We ran DFT (r2SCAN) on NaAuBr2 (space group R-3m) (at 0.5 GPa) (remark: doubtful) and found that its reciprocal of the direction-averaged inverse hole effective mass is 1.051 m0.

When OsPAs (space group Pmn21) is calculated with DFT (PBE), the reciprocal of the direction-averaged inverse hole effective mass is 1.082 m0, the G$_{VRH}$ is 134.6 GPa, the isotropic Young's modulus in the Voigt–Reuss–Hill (VRH) scheme is 325.7 GPa, the Poisson's ratio (Voigt–Reuss–Hill average) is 0.210 and the longitudinal sound velocity v$_l$ (polycrystalline) is 6.012 km/s.